* Ga₂Al₂SiO₈ (C2/m): DFT (PBEsol) mean distance from the Al site to its 6 nearest neighbours 1.917 Å
* AlInN2 (C2/m): DFT (PBEsol) mean distance from the Al site to its 6 nearest neighbours 2.134 Å
* AlSc₅N₆ (C2/m): DFT (PBEsol) mean distance from the Al site to its 6 nearest neighbours 2.147 Å
* ordered AlTa₀.₅Nb₀.₅O₄ (P2): DFT (PBEsol) mean distance from the Al site to its 6 nearest neighbours 1.917 Å
* AlZr₄HfN₆ (Pm): DFT (PBEsol) mean distance from the Al site to its 6 nearest neighbours 2.121 Å
* K2LaAlTe4 (C2/m): DFT (PBEsol) mean distance from the Al site to its 6 nearest neighbours 2.885 Å
* AlCu₂ScO₄ (C2/m): DFT (PBEsol) mean distance from the Al site to its 6 nearest neighbours 1.942 Å
* Al2SiGeO7 (Cm): DFT (r2SCAN) mean distance from the Al site to its 6 nearest neighbours 2.048 Å
* ScAlN2 (C2/m): DFT (LDA) mean distance from the Al site to its 6 nearest neighbours 2.093 Å
* AlYSi₂O₇ (C2/m): DFT (PBE) mean distance from the Al site to its 6 nearest neighbours 1.950 Å